Compound; Space group; Functional; Remark; Energy of mixing ΔE_mix (reference states: MgSc and NiSc, both in space group Pm-3m) [meV per atom]
MgNiSc2; P4/mmm, #123; PET-OMAD-S (machine-learned potential); doubtful: the cell and its end members may not have kept one structure; 122.8